First-principles data

r²SCAN+rVV10 predicts that SiMe3(NHSiMe3) adsorbed on fluorinated rutile SnO2(110), with 4.7 terminal F and 4.7 bridging F per nm² (coverage 0.78 per nm², intact) (remark: not checked against measurements; the gap nearly closes, so it's sensitive to the cell and method; depends on the slab's thickness) has an E_ads (negative for stable adsorption) of -1.02 eV.
r²SCAN+rVV10//rev-vdW-DF2 gives CH3 adsorbed on Ru(0001) precovered with 2.9 tmm per nm² (1.02 nm² cell, tmm: trimethylenemethane) (remark: the same calculation in rev-vdW-DF2 missed its lab check on clean surfaces) an adsorption energy (negative values indicate binding) of -1.82 eV and a change in adsorption energy relative to the clean surface (positive = weaker binding) of 0.65 eV.
RPBE-D3//r²SCAN+rVV10 gives acetic acid adsorbed on AlN(0001), with OH on three in four of the top Al atoms and H2O on the rest (adsorbed without dissociation, 1.00/nm²) (remark: not checked against measurements; the slab has an unscreened polarization field; the surface is metastable, as it has a lower form; at best metastable, as a reacted form is lower in r2SCAN+rVV10) an E_ads (negative for stable adsorption) of -0.73 eV.
r²SCAN+rVV10//rev-vdW-DF2 predicts that HBr on the (321) surface of molybdenum precovered with 7.2 bromine atoms per nm² (A = 1.11 nm²) (remark: the same calculation in rev-vdW-DF2 missed its lab check on clean surfaces) has an adsorption energy (negative values indicate binding) of -0.42 eV and a change in adsorption energy relative to the clean surface (positive = weaker binding) of 0.27 eV.
ωB97M-V//r²SCAN+rVV10 gives GaEt3 adsorbed on Ge(100)-(2×1), with one Cl on each dimer atom (adsorbed without dissociation, 0.78/nm²) (remark: not checked against measurements; at best metastable, as a reacted form is lower in r2SCAN+rVV10) an E_ads (negative for stable adsorption) of -0.58 eV.
RPBE-D3//r²SCAN+rVV10 predicts that aniline adsorbed on β-Si3N4(10-10) with 4.5 NH2 and 4.5 NH per nm² (adsorbed without dissociation, 0.76/nm²) (remark: not checked against measurements) has an E_ads (negative for stable adsorption) of -0.88 eV.
optB88-vdW//rev-vdW-DF2 predicts that Ir(Me-amd)(CO)2 adsorbed on Ir(111) precovered with 5.6 NH per nm² (1.61 nm² cell, Me-amd: N,N'-dimethylacetamidinate) (remark: the same calculation in rev-vdW-DF2 missed its lab check on clean surfaces; the layer has a lower arrangement that the search missed; the search may have missed a lower arrangement of the layer) has an adsorption energy (negative values indicate binding) of -2.44 eV.
optB88-vdW//rev-vdW-DF2 gives N2H4 on CO/Rh(111) at a precoverage of 9.9 CO/nm² (A = 1.01 nm²) (remark: the same calculation in rev-vdW-DF2 missed its lab check on clean surfaces) an adsorption energy (negative values indicate binding) of -1.93 eV and a change in adsorption energy relative to the clean surface (positive = weaker binding) of -0.40 eV.
HSE06-D3//r²SCAN+rVV10 gives CoCp(CO)2 adsorbed on hydroxylated bixbyite In2O3(111), with 3.4 bridging OH per nm² (adsorbed without dissociation, 0.56/nm²) (remark: not checked against measurements; a bond of the surface opens) an E_ads (negative for stable adsorption) of -1.12 eV.
RPBE//rev-vdW-DF2 predicts that Co(CO)3(NO) adsorbed on Co/Si-terminated CoSi(100) precovered with 5.1 CH3 per nm² (1.17 nm² cell) (remark: the same calculation in rev-vdW-DF2 missed its lab check on clean surfaces; the surface itself rearranges; the layer rearranges into a higher form than its reference, and a lower one may exist; an adsorbed state may be short-lived) has an adsorption energy (negative values indicate binding) of 0.35 eV.
rev-vdW-DF2 gives SiH3N(CH3)2 adsorbed on Ni-terminated δ-Ni2Si(100) (axes b < a < c) precovered with 2.9 PF3 per nm² (1.05 nm² cell) (remark: this method missed its lab check on clean surfaces; the layer rearranges into a higher form than its reference, and a lower one may exist; an adsorbed state may be short-lived; it may split as it lands) an adsorption energy (negative values indicate binding) of -1.98 eV and a change in adsorption energy relative to the clean surface (positive = weaker binding) of 0.27 eV.
RPBE-D3//r²SCAN+rVV10 predicts that CH4 on fluorinated hexagonal-phase La2O3(0001) with F at a surface density of 15.0 nm⁻² (adsorbed without dissociation, 0.83/nm²) (remark: not checked against measurements; one of several forms of this termination; the surface is metastable, as it has a lower form) has an E_ads (negative for stable adsorption) of -0.16 eV.